crystal, space group, functional, "lowest zone-center optical phonon frequency (MLIP, imaginary shown as negative) [cm⁻¹]", highest Γ-point phonon frequency without LO-TO splitting (machine-learning potential) [cm⁻¹], minimum phonon frequency over cell-doubling q-points with a machine-learned interatomic potential (negative values denote imaginary frequencies) [cm⁻¹], "most negative phonon frequency (MLIP, 0 if no imaginary modes) [cm⁻¹]", MLIP maximum phonon frequency [cm⁻¹]
cubic Ca₃In, Fm3̄m, "PET-OMat, harmonic, on a structure that the potential relaxed and DFT didn't", 79, 179, -20, -20, 198